## MnZnF4 (P21/c), (010) surface, 7.2 Å film
SOGGA results
remark: not the ground state; doubtful: it includes the strain energy of another functional's geometry
surface energy γ: 0.5 J/m2